First-principles data

| crystal | space group | method | formation energy from the elements [eV per atom] |
|---|---|---|---|
| NiAuCu2In2 | P3m1 | PBEsol | -0.06 |